Computed values

AlSbO4 (P21212) was studied in r2SCAN+rVV10, where its heat of formation equals -2.35 eV per atom.